Cs3K3HgF8 in R-3m | r2SCAN shifted to the HSE06 gap | direct absorption onset at α = 1 μm⁻¹: 6.17 eV | calculated E_onset − Eg: 1.00 eV | direct absorption onset at α = 10 μm⁻¹: 6.51 eV | absorption coefficient at 589 nm from direct transitions: 0.00 per μm | maximum theoretical PV efficiency for a 0.5-micrometer-thick absorber (direct absorption only): 0.0 %
blödite-type Na2Cd(SO4)2·4H2O | DFT-r2SCAN | pressure derivative of the band gap: 105 meV/GPa | calculated slope of Eg versus the natural logarithm of volume: -3.69 eV | calculated rate of change of the minimum vertical gap with the natural logarithm of volume: -3.89 eV | bulk modulus under hydrostatic loading: 35.2 GPa
Hf2CrNi in P4/mmm | DFT-r2SCAN | lightness (L*): 75 | a* value: 3 | CIE b*: 3 | CIE 1976 a,b chroma: 4
monoclinic Sr2Sb2O2Se3 in C2/m | DFT-r2SCAN | pressure derivative of the band gap: -37.9 meV/GPa | calculated slope of Eg versus the natural logarithm of volume: 1.53 eV | calculated rate of change of the minimum vertical gap with the natural logarithm of volume: 0.81 eV | bulk modulus under hydrostatic loading: 40.4 GPa
monoclinic C2H8NO6P in P2_1/c | r2SCAN+rVV10 | phosphorus electric field gradient (Vzz): 2.84 ×10²¹ V/m² | electric field gradient asymmetry η at the phosphorus nucleus: 0.96 | nitrogen electric field gradient (Vzz): 2.66 ×10²¹ V/m² | electric field gradient asymmetry η at the nitrogen nucleus: 0.13 | modulus of the nitrogen nuclear quadrupole coupling e²Qq/h: 1.31 MHz | highest N NQR frequency: 1.03 MHz
monoclinic LiAcO(TeO3) in P2_1/m | DFT-r2SCAN | lithium electric field gradient (Vzz): -0.153 ×10²¹ V/m² | electric field gradient asymmetry η at the lithium nucleus: 0.36 | modulus of the lithium nuclear quadrupole coupling e²Qq/h: 0.148 MHz | highest Li NQR frequency: 0.076 MHz | actinium electric field gradient (Vzz): -20.0 ×10²¹ V/m² | electric field gradient asymmetry η at the actinium nucleus: 0.31
hexagonal Sc2RuAl3 in P6_3/mmc | DFT-r2SCAN | scandium electric field gradient (Vzz): 2.14 ×10²¹ V/m² | electric field gradient asymmetry η at the scandium nucleus: 0.00 | modulus of the scandium nuclear quadrupole coupling e²Qq/h: 11.4 MHz | highest Sc NQR frequency: 2.44 MHz | ruthenium electric field gradient (Vzz): -1.40 ×10²¹ V/m² | electric field gradient asymmetry η at the ruthenium nucleus: 0.00
monoclinic ordered Ba0.2Sr0.8 in C2/m | DFT-r2SCAN | cell volume per atom: 58.2 Å3/atom
hexagonal UFeGa in P-62m | DFT-r2SCAN | enthalpy of formation: -0.13 eV per atom
trigonal V2CTe2 in P-3m1 | r2SCAN+rVV10 | number of 3d electrons per vanadium atom in filled states: 3.9 | barycentre of the filled part of the V 3d band referenced to the Fermi energy: -2.53 eV | number of 2p electrons per carbon atom in filled states: 3.4 | barycentre of the filled part of the C 2p band referenced to the Fermi energy: -4.12 eV | number of 5s electrons per tellurium atom in filled states: 1.8 | barycentre of the filled part of the Te 5s band referenced to the Fermi energy: -11.64 eV
monoclinic PbMoBr6 in C2/m | r2SCAN+U+rVV10 | NN Mo–Br separation: 2.61 Å | NN Pb–Br separation: 2.91 Å
Hf2MoAg in P4/mmm | DFT-r2SCAN | unscreened Drude plasma energy: 4.82 eV | smallest principal value of unscreened ħω_p: 4.68 eV | ħω of the lowest plasmon: 13.79 eV | solar absorptivity of the opaque material: 44 % | visible light transmittance of a 10 nm film: 31 % | hyperbolic bandwidth: 0.00 eV
monoclinic GdMnCl6 in C2 | r2SCAN+U+rVV10 | modulus of the manganese nuclear quadrupole coupling e²Qq/h: 41.7 MHz | highest Mn NQR frequency: 12.5 MHz
tetragonal ZrTiZnIn in P4mm | DFT-r2SCAN | cell volume per atom: 18.8 Å3/atom
SrZn3Sb3 in R-3 | r2SCAN+rVV10 | reflectance at a wavelength of 450 nm: 41 % | reflectance at a wavelength of 550 nm: 31 % | reflectance at a wavelength of 633 nm: 28 % | reflectance at a wavelength of 650 nm: 28 %
orthorhombic tin(II) chloride phosphate in Ama2 | DFT-r2SCAN | stiffness matrix element C11: 39.4 GPa | stiffness matrix element C12: 22.1 GPa | stiffness matrix element C13: 16.3 GPa | stiffness matrix element C22: 105 GPa | stiffness matrix element C23: 26.2 GPa | stiffness matrix element C33: 64.7 GPa